* Zr2HfS6 [C2/m, no. 12]: rev-vdW-DF2 ΔH_f -1.72 eV/atom